iridium arsenide Ir₂As [Fm3̄m] by r²SCAN → shear modulus 89 GPa, Young's modulus 239 GPa